Calculated properties

| Compound | Symmetry | System | Method | Result |
|---|---|---|---|---|
| orthorhombic C5Ti3Zr2 | Immm | - | r²SCAN+SOC | electronic density of states near the Fermi level (within about 0.4 eV) 0.143 states/eV per atom |
| monoclinic AgO8P2Rh | C2/m | neutral O vacancy defect (site 2 of 3), 36-atom simulation cell | DFT (r2SCAN) | electronic density of states near the Fermi level (within about 0.4 eV) 0.403 states/eV per atom; spin polarization ratio near the Fermi energy -20.04 %; total spin magnetic moment of the cell 1.931 μB; highest spin moment of any atom 0.431 μB |
| TiW2NbSe8 | P-6m2 | - | N12-SX | electronic density of states near the Fermi level (within about 0.4 eV) 0.221 states/eV per atom |
| orthorhombic Pt3Ru5 | Cmm2 | neutral Pt on the Ru site (next to 5 Pt and 7 Ru), 32-atom simulation cell | hybrid DFT (HSE06) | electronic density of states near the Fermi level (within about 0.4 eV) 0.923 states/eV per atom |
| A15 SnTa3 | - | substitutional Hf on the Ta site, 1 in every 24 substituted | hybrid DFT (HSE06) | electronic density of states near the Fermi level (within about 0.4 eV) 0.778 states/eV per atom |
| tetragonal CoSn2 | I4/mcm | substitutional Ta on the Sn site, 1 in every 16 substituted | r²SCAN+SOC | electronic density of states near the Fermi level (within about 0.4 eV) 0.506 states/eV per atom |
| Ca2Pd2Si | Fdd2 | Ta substituting for Ca, 1 in 12 | DFT (PBEsol) | electronic density of states near the Fermi level (within about 0.4 eV) 0.524 states/eV per atom |
| Ca2AuGa | P4/mmm | neutral Ca vacancy, 32-atom cell | DFT (r2SCAN) | electronic density of states near the Fermi level (within about 0.4 eV) 0.517 states/eV per atom |